Computed values

Calculations on a C-for-O substitution (CO) in HfO2 [Pca2_1] (lowest-energy configuration for each charge state) with HSE (remark: the supercell may bias an open shell's anisotropy; not checked against measurements) yield a min eig(P_ij), elastic dipole tensor, q = +1, E_F − E_VBM = 0 (positive for expansion) of -8.2 eV, an intermediate principal value of the elastic dipole tensor (positive = expansive) for charge state +1, Fermi level at the VBM of 9.0 eV and an elastic dipole tensor, max. principal value (q = +1, E_F at VBM, > 0 for expansion) of 16.5 eV. With HSE, we obtain for a F–vacancy defect pair (FC–VSi) in 4H-CSi [P6_3mc] (lowest-energy configuration for each charge state) (remark: not checked against measurements) a lowest principal value of the force dipole tensor at defect charge q = 0 (positive when it dilates the crystal) of 0.9 eV, a second-largest principal component of the elastic dipole tensor for charge state 0 (positive if the defect expands the lattice) of 6.4 eV and a P_1 in the 0 charge state (elastic dipole principal values ordered P_1 ≥ P_2 ≥ P_3, positive for dilatation of the crystal) of 8.2 eV.